HSE06 predicts that Pt₄B in R3̄m (remark: doubtful: it includes the strain energy of another functional's geometry) has a formation energy from the elements of -0.22 eV atom⁻¹.

r2SCAN gives BaLa₅Te₈ in I4̄ a formation energy from the elements of -1.90 eV atom⁻¹.

PBEsol gives PtCu₂Al₃ in P3̄m1 a formation energy from the elements of -0.49 eV atom⁻¹.

OFR2 gives TiSn₃SSe₇ in Pm (remark: doubtful: it includes the strain energy of another functional's geometry) a formation energy from the elements of -0.59 eV atom⁻¹.